Calculated properties

crystal; space group; case; method; remark; result
wurtzite-phase ZnO(0001) ALD starting surface with 5.6 bridging hydroxyls (OH) per nm²; -; reaction O-H* + GaCl3 → O-GaCl2* + HCl (first ligand exchange), 1.08 nm² cell; HSE06-D3(BJ)//r2SCAN+rVV10; "not checked against measurements; the polar slab has an unscreened field"; "adsorption energy before reaction, E(adsorbed) − E(separated) -3.25 eV; E_rxn (separated products vs. separated reactants) -1.54 eV; reaction energy to the adsorbed product state, referenced to the separated reactants, before desorption -2.07 eV; desorption energy of the volatile product 0.53 eV"
wurtzite Al0.67Sc0.33N with Ga on 16.7% of the cation sites; -; (0001) film at +2% biaxial strain, one quasi-random Al24Sc16Ga8N48 cell; PBEsol; the same calculation in r2SCAN+rVV10 missed its lab check; k_t² 32.7 %
silicon; -; Zn–F defect pair (Zn_Si–F_i), charge +1, spin 1, about Cs symmetry, nucleus: Si with 3 Si at 2.32 to 2.34 Å and 1 Zn at 2.42 Å, 4.2 Å from the atom with the most spin, mean of 2 alike; r2SCAN on HSE06 geometries; "the ground state is unsure; not fully relaxed; sensitive to the k-mesh"; spin density integrated over the atom's Voronoi cell 0.191 electrons
titanium disilicide; No. 70; vacancy-assisted Mg migration, on Si's site, paired with a vacancy of Si, axes a < b < c; optB86b-vdW on r2SCAN geometries; the same calculation in r2SCAN missed its lab check; activation energy of diffusion at a fixed vacancy concentration 0.59 eV
the gas-phase reaction AlMe3 → AlMe2 + Me; -; -; r2SCAN-D4//PBE0-D3(BJ); not checked against measurements; bond strength as the dissociation enthalpy at T = 298 K 319.8 kJ/mol
amorphous Ta2O5 with 4.7 OH per nm²; -; reaction Mo(C6H6)2 → Mo(C6H6)* + C6H6, 1.27 nm² cell; HSE06-D3(BJ)//r2SCAN+rVV10; "r2SCAN+rVV10 missed its lab check on barriers; a lower path may exist; a structure isn't fully relaxed; one patch of a glass that a learned potential made; the products lie above the transition state; the slab has a lower form"; "transition-state energy relative to the adsorbed state 2.00 eV; ETS relative to the separated reactants 0.63 eV"
gaseous Co(iPr-amd)2; -; iPr-amd: N,N'-diisopropylacetamidinato; PBE0-D3(BJ); -; "shortest Co-N distance, centre to ligand 2.012 Å; longest Co-N bond length, centre to ligand 2.016 Å; intrinsic atomic orbital partial charge on the central cobalt 1.19 e; Bader charge of the central Co atom 1.22 e"
reaction IrCl(CO)2(g) + e⁻ → Ir(CO)2(g) + Cl⁻(g); -; -; r2SCAN-D4//ωB97X-D3(BJ); not checked against measurements; thermochemical threshold at 0 K 0.61 eV
wet-etch step in which aqueous H3O⁺ breaks the Si-Cl bond of Si(SiH3)3-Cl (a model cluster for silicon previously etched with a halogen) by acid hydrolysis; -; 3 further explicit waters, etchant at 1 mol/L, associative path; B3LYP-D4/C-PCM; "this method missed its lab check; probably too high, as the hydronium must stay beside the bond"; Gibbs free energy increase at 25 °C between the two points that define the ωB97M-V barrier 89.4 kJ/mol
solution reaction H2O2 + Si(OH)3(OGe(OH)3) → Ge(OH)3(OOH) + Si(OH)4 (solvent: water); -; undissociated molecules at 1 mol/L in pure water, no explicit solvent; DLPNO-CCSD(T)/CBS//B3LYP-D4 plus ωB97M-V/SMD solvation; checked against only a few measurements; G(products) − G(reactants) at 25 °C 15.3 kJ/mol
dissociation step cyclo[CH2CHCHCHCHCH]_ads → C6H6_ads + H_ads on the Mo(111) slab; -; -; r2SCAN+rVV10//rev-vdW-DF2; the same calculation in rev-vdW-DF2 missed its lab check; Ea from the adsorbed reactant 0.17 eV
gas-phase dissociative electron attachment e⁻ + ZrCp(NH2) → ZrCp + NH2⁻; -; -; PBE0-D3(BJ)//ωB97X-D3(BJ); "not checked against measurements; a ground state's spin is unsure"; thermochemical threshold at 0 K 3.68 eV
180° domain wall on the (010) plane of Pca2_1 Hf0.75Zr0.25O2; -; with the tetragonal pattern kept and the polar layers shifted by half a cell, cations ordered with one Zr in each 12-atom cell; PBEsol; not checked against measurements; "DW energy 347.3 mJ/m²; barrier to translate the whole wall by one step with each O remaining in its original cation tetrahedron 94.7 mJ/m²; ΔP across the domain wall with O confined to its cation tetrahedron 108.8 μC/cm2"
near-interfacial V_O defect with one F atom added, a-HfO2 on a-InGa3Zn2O8; -; 0.2 Å into the amorphous HfO2 from interface 1; HSE06; "one site in one model; includes a wider rearrangement of the stack; a lower structure may be missing; not checked against measurements"; "passivation reaction energy referenced to F2 molecules, with the Fermi level at mid-gap of amorphous InGa3Zn2O8 (negative = exothermic) -2.14 eV; passivation reaction energy at the midgap Fermi level of amorphous InGa3Zn2O8, HF consumed and 1/2 H2 formed (negative if exothermic) 0.76 eV"
copper dialuminide; No. 140; F substituting for Cu in an off-center position; PBEsol + defect scattering theory; not checked against measurements; average residual resistivity per at.% over crystal directions, dilute limit 7.31 μΩ cm per at.%
Cu2O(100) model of the Cu native oxide, with 5.6 bridging OH sites per nm²; -; "reaction Ru(tmm)(CO)3 → Ru(tmm)(CO)2* + CO (Ru(tmm)(CO)3 = tricarbonyl(trimethylenemethane)ruthenium) at a full inhibitor layer of butanethiol (bound by BuSH + OH* → C4H9S* + H2O; 5.6 per nm²), less one molecule per cell,, 1.43 nm² cell, gas at 10 Pa"; transition-state theory on rev-vdW-DF2//r2SCAN+rVV10; "not checked against measurements; from a constrained structure, not a true saddle; the final products' energy is unknown; with estimated vibrations"; "log10 of the net turnover frequency in s⁻¹ at 150 °C, neglecting competing reactions -44.9; log10 of the net turnover frequency in s⁻¹ at 250 °C, neglecting competing reactions -36.5; log10 of the net turnover frequency in s⁻¹ at 350 °C, neglecting competing reactions -30.9"